{"compound": "Au4 Cu1 In7", "space_group": "P-43m, cubic", "method": "r²SCAN", "lowest q = 0 optical phonon frequency ν_opt (minus sign if imaginary) [cm^-1]": 34.75}
{"compound": "Ag4 Nb1 Pt1", "space_group": "F-43m, cubic", "method": "HSE", "lowest q = 0 optical phonon frequency ν_opt (minus sign if imaginary) [cm^-1]": -53.74}
{"compound": "Ge5 S1 Se2 Te2", "space_group": "R3m, rhombohedral", "method": "MACE-MPA-0 (machine-learned potential)", "lowest q = 0 optical phonon frequency ν_opt (minus sign if imaginary) [cm^-1]": -77.48}
{"compound": "Au5 Mn1", "space_group": "Cmmm, orthorhombic", "method": "HSE", "lowest q = 0 optical phonon frequency ν_opt (minus sign if imaginary) [cm^-1]": 59.43}
{"compound": "Al2CO", "space_group": "R-3m", "system": "+2% biaxial strain in the (11-20) plane", "method": "r²SCAN", "lowest q = 0 optical phonon frequency ν_opt (minus sign if imaginary) [cm^-1]": 143.9}
{"compound": "aluminium antimonide", "system": "-1.2% biaxial strain in the (001) plane", "method": "GGA-PBEsol", "lowest q = 0 optical phonon frequency ν_opt (minus sign if imaginary) [cm^-1]": 315.4, "average κL at room temperature [W/m-K]": 40.06, "κ_lat ⊥ c at room temperature [W/m-K]": 39.26, "lattice thermal conductivity in the c direction at room temperature [W/m-K]": 41.67, "orientation-averaged phonon thermal conductivity at room temperature for isotopically pure material [W/m-K]": 40.87, "observed": "unstrained AlSb (F-43m): thermal conductivity 0.6 W/(cm K), or 60 W/(m K) (298 K, lattice part); unstrained AlSb (sphalerite, F-43m): thermal conductivity 60 W/(m K) (300 K); unstrained AlSb (zincblende, F-43m): thermal conductivity 57 W/(m K) (298 K)"}
{"compound": "CsKNa2Te2", "space_group": "P4mm", "system": "+2.4% biaxial strain in the (110) plane", "method": "GGA-PBEsol", "lowest q = 0 optical phonon frequency ν_opt (minus sign if imaginary) [cm^-1]": 44.82}
{"compound": "Ge1 Ti1", "space_group": "Pnma, orthorhombic", "method": "PET-MAD-S 1.6 (machine-learned potential)", "lowest q = 0 optical phonon frequency ν_opt (minus sign if imaginary) [cm^-1]": 104.3}
{"compound": "D019 MoRh3", "method": "r²SCAN", "lowest q = 0 optical phonon frequency ν_opt (minus sign if imaginary) [cm^-1]": 108.8}
{"compound": "Mg2SnSiN4", "space_group": "I-42m", "system": "-4.5% uniaxial strain along [100]", "method": "r²SCAN", "lowest q = 0 optical phonon frequency ν_opt (minus sign if imaginary) [cm^-1]": 203.0, "average high-frequency dielectric constant": 4.921, "orientationally averaged refractive index in the long-wavelength limit": 2.218}
{"compound": "Al3 Ga2 In1 Sb6", "space_group": "P3m1, trigonal", "system": "-2% biaxial strain in the (11-20) plane", "method": "PET-MAD-S 1.6+D3(BJ) (machine-learned potential)", "lowest q = 0 optical phonon frequency ν_opt (minus sign if imaginary) [cm^-1]": 26.29}
{"compound": "HfTiSe2Te2", "space_group": "P2/m", "system": "-1% uniaxial strain along [010]", "method": "rVV10", "lowest q = 0 optical phonon frequency ν_opt (minus sign if imaginary) [cm^-1]": -108.5}
{"compound": "Hf1 Ni2 Si3", "space_group": "P-4m2, tetragonal", "method": "HISS", "lowest q = 0 optical phonon frequency ν_opt (minus sign if imaginary) [cm^-1]": 120.2}
{"compound": "Al4 Nb1 Zr1", "space_group": "F-43m, cubic", "system": "+1% biaxial strain in the (001) plane", "method": "PET-OMat-S (machine-learned potential)", "lowest q = 0 optical phonon frequency ν_opt (minus sign if imaginary) [cm^-1]": 126.7}
{"compound": "Na2H2I3Br", "space_group": "Fmm2", "method": "r²SCAN", "lowest q = 0 optical phonon frequency ν_opt (minus sign if imaginary) [cm^-1]": -25.72, "average high-frequency dielectric constant": 3.569, "orientationally averaged refractive index in the long-wavelength limit": 1.889}
{"compound": "Al1 In1 Zr2", "space_group": "P4/mmm, tetragonal", "system": "+0.5% biaxial strain in the (100) plane", "method": "r²SCAN", "lowest q = 0 optical phonon frequency ν_opt (minus sign if imaginary) [cm^-1]": 100.2}
{"compound": "chalcopyrite CdSnAs2", "space_group": "I-42d", "system": "+2% uniaxial strain along [110]", "method": "PET-OMAD-S+D3(BJ) (machine-learned potential)", "lowest q = 0 optical phonon frequency ν_opt (minus sign if imaginary) [cm^-1]": 42.02}
{"compound": "Cd1 Hg3 Te4", "space_group": "Amm2, orthorhombic", "method": "r²SCAN", "lowest q = 0 optical phonon frequency ν_opt (minus sign if imaginary) [cm^-1]": 16.34}
{"compound": "Lu1 O8 Si2 Ta1", "space_group": "I-4, tetragonal", "method": "PET-OMAD-S (machine-learned potential)", "lowest q = 0 optical phonon frequency ν_opt (minus sign if imaginary) [cm^-1]": 134.2, "average κL at room temperature [W/m-K]": 6.908, "κ_lat ⊥ c at room temperature [W/m-K]": 8.276, "lattice thermal conductivity in the c direction at room temperature [W/m-K]": 4.173, "orientation-averaged phonon thermal conductivity at room temperature for isotopically pure material [W/m-K]": 6.914}
{"compound": "Ca2 Mg1 Rh2", "space_group": "Immm, orthorhombic", "method": "GGA-PBEsol", "lowest q = 0 optical phonon frequency ν_opt (minus sign if imaginary) [cm^-1]": 73.36}
{"compound": "Cd1 Sc2 Se4", "space_group": "P-42m, tetragonal", "method": "r²SCAN", "lowest q = 0 optical phonon frequency ν_opt (minus sign if imaginary) [cm^-1]": 51.86, "average high-frequency dielectric constant": 5.556, "orientationally averaged refractive index in the long-wavelength limit": 2.357, "ne − no": -0.051}
{"compound": "Föppl-structure dilithium peroxide", "method": "GGA-PBEsol", "lowest q = 0 optical phonon frequency ν_opt (minus sign if imaginary) [cm^-1]": 134.4, "κ_lat ⊥ c at room temperature [W/m-K]": 6.614}
{"compound": "NaRhTe2", "space_group": "R3m", "method": "GGA-PBEsol", "lowest q = 0 optical phonon frequency ν_opt (minus sign if imaginary) [cm^-1]": 93.21}
{"compound": "O6 Ru1 Sr2 Ti1", "space_group": "I4/m, tetragonal", "system": "at 5 GPa", "method": "SevenNet-l3i5 (machine-learned potential)", "lowest q = 0 optical phonon frequency ν_opt (minus sign if imaginary) [cm^-1]": 21.58}
{"compound": "As2 Cs2 Ga2 O1", "space_group": "C2/m, monoclinic", "system": "+6.75% shear strain between [100] and [010]", "method": "PBE0", "lowest q = 0 optical phonon frequency ν_opt (minus sign if imaginary) [cm^-1]": 45.75}
{"compound": "ZrPdNiAl", "space_group": "F-43m", "method": "GGA-PBEsol", "lowest q = 0 optical phonon frequency ν_opt (minus sign if imaginary) [cm^-1]": 75.16}
{"compound": "Mo1 S1 Te1", "space_group": "F-43m, cubic", "method": "PET-OMAD-S (machine-learned potential)", "lowest q = 0 optical phonon frequency ν_opt (minus sign if imaginary) [cm^-1]": 69.08}
{"compound": "Be1 S4 Te1 Zn4", "space_group": "R3m, rhombohedral", "system": "-1.2% uniaxial strain along [11-20]", "method": "PET-MAD-S 1.6 (machine-learned potential)", "lowest q = 0 optical phonon frequency ν_opt (minus sign if imaginary) [cm^-1]": 39.15}
{"compound": "B1 Cu1 Hg2 S2 Se2", "space_group": "Pmn21, orthorhombic", "method": "r²SCAN", "lowest q = 0 optical phonon frequency ν_opt (minus sign if imaginary) [cm^-1]": 20.01}
{"compound": "In3Al4P7", "space_group": "R3m", "system": "+1.2% uniaxial strain along [1-100]", "method": "r²SCAN", "lowest q = 0 optical phonon frequency ν_opt (minus sign if imaginary) [cm^-1]": 38.84}
{"compound": "Ag5 Sn1", "space_group": "P-62m, hexagonal", "system": "+1% biaxial strain in the (0001) plane", "method": "PET-OMat-S (machine-learned potential)", "lowest q = 0 optical phonon frequency ν_opt (minus sign if imaginary) [cm^-1]": 61.90}
{"compound": "In2 S1 Te1", "space_group": "Pmn21, orthorhombic", "system": "+1% uniaxial strain along [001]", "method": "r²SCAN", "lowest q = 0 optical phonon frequency ν_opt (minus sign if imaginary) [cm^-1]": 35.00, "average high-frequency dielectric constant": 10.02, "orientationally averaged refractive index in the long-wavelength limit": 3.165}